Formula  Space group  Case  Method  Result
SnNiCu2  No. 38  -  SevenNet-0 (machine-learned potential)  lowest q = 0 optical phonon frequency ν_opt (minus sign if imaginary) 64.80 1/cm
ordered Ta0.25Nb0.75Co2  No. 160  ε_[0001] = +1.6%, uniaxial  GGA-PBE  average transverse strain -0.397 %